DFT results

* clean Ir(111), surface Ir atom (bonded to 9 Ir, and to W of the adsorbate; 0.3 Å above the adsorbate-free surface's top heavy atom) beside intact adsorbed WCl6, adsorbate coverage of 0.98 per nm²: r2SCAN+rVV10 (remark: at best metastable, as a reacted form is lower) minimum bond distance r$_{min}$(Ir–Ir) 2.73 Å, max. Ir-Ir bond distance 2.88 Å, Ir–W(ads) bond length 2.33 Å
* O dangling bond (backed by one Si) with added H near the interface of amorphous SiO2 on monolayer MoS2, 0.8 Å deep in a-SiO$_{2}$, measured from interface 2: HSE06+D3(BJ) (remark: one site in one model; includes a wider rearrangement of the stack; a lower structure may be missing; this method missed its lab check) binding energy E$_{b}$ referenced to an isolated H atom, positive for a bound state, with the defect charge unchanged at 0 5.25 eV, ΔE$_{b}$ (positive if bound) vs. a free H atom, E$_{F}$ = E$_{v}$ of monolayer MoS$_{2}$ 4.21 eV
* 4H-SiC, Ca replacing Si, 4H polytype, charge -1, spin 1/2, on the quasi-cubic site of Si, about Cs symmetry, nucleus: Ca with 5 C at 2.23 to 2.95 Å, part of the defect, 2.23 Å from the atom with the most spin: DD-PBE0 on HSE06 geometries (remark: the isotropic part lacks core polarization) ⁴³Ca Fermi contact coupling -4.24 MHz, anisotropic ⁴³Ca hyperfine constant b (A∥ = a + 2b) -8.71 MHz
* bare θ-TaN(0001), ending in Ta, ordered monolayer of the thiol C8H18S (R-SH → RS* + ½ H2, R = octyl), 5.38 × 10¹⁴ molecules/cm², 2 per cell: BEEF-vdW on rev-vdW-DF2 geometries (remark: not checked against measurements) Φ$_{bare}$ 5.25 eV